Computed values

Q: What does r²SCAN give for cubic SnCu2 (Fm-3m)?
A: The formation energy is 0.27 eV per atom.

Task: estimate the PET-OMAD-S (machine-learned potential) result for hexagonal MoTi2C2Si (P6_3mc).
Answer: formation energy -0.74 eV per atom

Q: What does PET-MAD-S 1.6 (machine-learned potential) give for monoclinic TlGaInSb3 (Cc)?
A: The formation energy is -0.12 eV per atom.

Q: What does HSE give for tetragonal CuCaTeF (P4/nmm)?
A: The formation energy is -2.04 eV per atom.